Simulation summary

| formula | system | functional | remark | result |
|---|---|---|---|---|
| non-crystalline In–Ga–Zn oxide with [In]:[Ga]:[Zn] = 2:1:2 | Zn atom (bonded to 5 O; 3.85 Å from the defect) at an O vacancy (charge +2; the missing O was bonded to 1 In, 1 Ga and 1 Zn; nearest metals Zn at 2.3 Å, Ga at 2.7 Å, In at 3.0 Å, In at 3.1 Å and Ga at 3.4 Å) | LAK on r2SCAN geometries | such values missed their lab check; a learned potential made the glass | ⁶⁷Zn NQCC (C_Q) -22.9 MHz |
| magnesium- and tin-codoped wurtzite AlN, with 12.5% and 12.5% of cation sites occupied, respectively | stress-free, Al36Mg6Sn6N48 SQS supercell, one configuration | DFT (r2SCAN) | - | stiffened longitudinal acoustic velocity along c 9.44 km s⁻¹ |